With MACE-MPA-0 (machine-learned potential), we obtain for Ba3SrTaNbS9 (P3m1) a volume of 27.8 Å³/atom.